Calculated properties

According to HSE06 hybrid DFT, an oxygen divacancy (V(O)–V(O)) in m-zirconium(IV) oxide (charge -1, spin 1/2, on the O site with 4 Zr at a mean 2.21 Å and the O site with 4 Zr at a mean 2.21 Å, about Ci symmetry, nucleus: Zr with 5 O at 2.06 to 2.26 Å, with the most spin, mean of 2 alike) (remark: hardly checked against measurements for such a metal; the orbital term is left out, and may be large; the isotropic part lacks core polarization) has a Zr-91 spin-dipolar hyperfine constant A_dip (A∥ = A_iso + 2A_dip) of 7.71 MHz. At the HSE06 hybrid DFT level, a vacancy on the oxygen sublattice (V(O)) in hafnium zirconate (HfZrO4) (Pc, no. 7) (polar orthorhombic phase, Hf and Zr in alternate (001) planes, charge +1, spin 1/2, on the O site with 1 Hf and 2 Zr at a mean 2.11 Å, about C1 symmetry, nucleus: Zr with 6 O at 2.10 to 2.22 Å, with the most spin) (remark: the isotropic part lacks core polarization) shows a Zr-91 spin-dipolar hyperfine constant A_dip (A∥ = A_iso + 2A_dip) of -14.9 MHz. According to DD-PBE0 on HSE06 geometries, a vacancy on the silicon sublattice (V(Si)) in zircon-type ZrSiO4 (charge -3, spin 1/2, about Cs symmetry, nucleus: Zr with 8 O at 2.06 to 2.27 Å, 2.06 Å from the atom with the most spin) (remark: this charge is never the stable one; the isotropic part lacks core polarization) has a Zr-91 spin-dipolar hyperfine constant A_dip (A∥ = A_iso + 2A_dip) of -2.88 MHz.